Computed values

| Formula | Space group | Method | Remark | Result |
|---|---|---|---|---|
| AsBa$_3$S | P2$_1$/m | r2SCAN+rVV10 | - | heat of formation -1.60 eV atom⁻¹ |
| chalcostibite CuS$_2$Sb | Pnma | r2SCAN+rVV10 and r2SCAN | - | hole-polaron mass m$_{pol}$ 3.8 mₑ |
| La$_2$MgPt$_3$Zn$_4$ | P$\bar{4}$m2 | r2SCAN | - | energy above the convex hull 54 meV per atom |
| CrNbZr | Imma | r2SCAN | With all its spins parallel, the crystal lies 131 meV per spin above this order in r2SCAN, which is far less than in the model. So its spins don't follow the model, and none of these values can be relied on | Néel temperature T$_N$ 575 K; magnetic ordering temperature in the mean-field approximation 1120 K; Weiss constant θ -1030 K; energy span of the magnon dispersion 442 meV; maximum magnon velocity 140 km s⁻¹; lowest spin-wave speed c$_{min}$ 85 km s⁻¹ |